1. intermetallic TaNb2W3 (Amm2, No. 38): r²SCAN+SOC ΔEf -0.06 eV atom⁻¹
2. HfPt3S3Se5 (Pm): HSE06+D3(BJ) theoretical Eg (direct) 1.125 eV
3. tantalum phosphide TaP (I41md, No. 109), (001)-plane biaxial strain: -1.6%: DFT-LDA elastic strain energy 10.61 meV atom⁻¹, mean in-plane stress σ∥ (positive = tensile) -6.818 GPa
4. MgCd3Se3Te (P3m1, No. 156): r2SCAN meta-GGA reciprocal of the direction-averaged inverse hole effective mass 0.332 mₑ
5. calcium lanthanum nickel silicide CaLaNi2Si4 (Amm2, No. 38), (100)-plane biaxial strain: +1%: PBEsol+DMFT largest persistent d-electron local moment in the paramagnet 0.042 μ_B, largest instantaneous d-shell magnetic moment 0.989 μ_B, quasiparticle mass renormalization 1.081
6. intermetallic FePt2Ni (P4/mmm, No. 123), (001)-plane biaxial strain: +0.5%: r2SCAN meta-GGA strain along the (001) plane normal -0.588 %
7. Ga2AlAsSb2 (I-4m2, No. 119): DFT-LDA lowest zone-center optical phonon frequency (negative if imaginary) 60.08 1/cm
8. indium gallium aluminum antimonide InGa3AlSb5 (R3m, No. 160): r2SCAN meta-GGA unit-cell edge length a 4.404 Å, lattice parameter c 53.98 Å, ρ_calc 5.274 g/cc, mean nearest-neighbour (NN) spacing 2.674 Å
9. intermetallic Pd5Pt (P4/mmm, No. 123): DFT (PBEsol) lowest zone-center optical phonon frequency (negative if imaginary) 64.92 1/cm
10. lanthanum yttrium gallium silicide LaYGa2Si2 (P-3m1, No. 164): PET-OMat-S (machine-learned potential) (remark: without LO-TO splitting) highest-frequency Γ mode without LO–TO splitting 342 1/cm
11. Ta2SbAsO10 (P-4, No. 81): DFT (PBEsol) (remark: doubtful: two programs disagree under PBEsol) signed birefringence (nε − nω) 0.063
12. AgInSeTe (R3m): PET-OMat-S (machine-learned potential) mean atomic volume 32.0 A^3/atom